First-principles data

trigonal InGaAlN$_3$ (indium gallium aluminum nitride) in P3m1, -2.4% biaxial strain parallel to (0001) | DFT (PBEsol) | volume 11.9 Å³/atom
TiMoN in I41md | r2SCAN meta-GGA | density of states within about 0.2 eV of the Fermi level 0.678 states/eV per atom | shear modulus (Hill average) 103.4 GPa | Young's modulus (Hill average) 270.1 GPa | elastic constant C11 434.2 GPa | elastic constant C12 211.9 GPa | elastic constant C13 152.7 GPa